## Mn7P4 [P-6m2, #187]
DFT-PBEsol results
formation energy: -0.59 eV/atom

## nickel(II) selenide [R-3m, #166], free-standing 2D crystal, layer count 1
r2SCAN+D3(BJ) results
formation energy: -0.19 eV/atom

## Tl2PdBr2Cl4 [I4/mmm, #139]
SG4 results
remark: doubtful: it includes the strain energy of another functional's geometry
formation energy: -0.65 eV/atom

## LaCoPdSb2 [P4/nmm]
MACE-MPA-0 (machine-learned potential) results
formation energy: -0.75 eV/atom

## InIr4Ca2Ge3 [P-4m2, #115]
DFT-HSE06 results
formation energy: -0.64 eV/atom

## Ag8SiGe3S12 [P1, #1]
DFT-r2SCAN results
formation energy: -0.34 eV/atom

## LiFrPo [P4/nmm, #129]
PET-MAD-S 1.6 (machine-learned potential) results
formation energy: -1.04 eV/atom

## BiScTe3 [R3m, #160], free-standing 2D crystal, layer count 1
r2SCAN+D3(BJ) results
formation energy: -0.76 eV/atom

## Ga4Zn2Se5S3 [Pm, #6]
rev-vdW-DF2 results
formation energy: -0.57 eV/atom

## Ge4SSe3 [P21/m]
DFT (LDA) results
remark: doubtful: it includes the strain energy of another functional's geometry
formation energy: -0.20 eV/atom

## Zn3Cd2Se2Te3 [Cm, #8]
PBEsol+D3 results
remark: doubtful: it includes the strain energy of another functional's geometry
formation energy: -0.34 eV/atom

## Hf3C2N [P-3m1, #164]
vdW-DF3-opt2 results
remark: doubtful: it includes the strain energy of another functional's geometry
formation energy: -1.43 eV/atom

## V9Te2Se6 [P1]
DFT-r2SCAN results
remark: doubtful: it includes the strain energy of another functional's geometry
formation energy: -0.63 eV/atom

## ZnSbI [Cmcm], sheet, 1 layer
rVV10 results
formation energy: -0.41 eV/atom

## AgMg2F5 [Cmcm, #63]
DFT-PBEsol results
formation energy: -2.82 eV/atom

## SnZr4Se10 [C2/m, #12]
r2SCAN+rVV10 results
remark: doubtful: it includes the strain energy of another functional's geometry
formation energy: -1.33 eV/atom

## Cd6TeS4Se [Cm, #8]
DFT-r2SCAN results
formation energy: -0.73 eV/atom

## Hf2Zr2S5Te3 [Pm]
rVV10 results
formation energy: -1.35 eV/atom

## Ni3CoPd2Fe2Mn4 [I4mm, #107]
SevenNet-l3i5 (machine-learned potential) results
formation energy: -0.06 eV/atom

## Hf2GaC [R-3m]
DFT-PBEsol results
formation energy: -0.80 eV/atom

## In2Ag3Au4 [C2/m, #12]
DFT-r2SCAN results
formation energy: -0.13 eV/atom

## ScClI2 [C2/m, #12], free-standing 2D crystal, layer count 1
PET-OMat-S+D3(BJ) (machine-learned potential) results
formation energy: -1.79 eV/atom

## BaNiGa3 [I4mm]
DFT-r2SCAN results
formation energy: -0.39 eV/atom

## RhLa3O7 [Cmcm, #63]
DFT-HSE06 results
formation energy: -2.63 eV/atom